Calculated properties

With PET-OMAD-S (machine-learned potential), we obtain for Ti2HgI2Br2 in C2/m a lowest optical phonon at the zone centre (negative if imaginary) of 11.17 cm⁻¹.